Simulation summary

BaTiO₃ with the perovskite structure, (111) film at 0% biaxial strain, space group R3m, pseudocubic axes a ≤ b ≤ c by LDA (remark: the same calculation in r2SCAN+rVV10 missed its lab check; functionals give different space groups; the cell is polar, so this may be a frozen ferroelectric's response; r2SCAN+rVV10 missed a lab check of how strain shifts anatase's soft mode) => soft-mode share of the ionic permittivity along b 0.15, soft-mode share of the ionic permittivity along c 0.15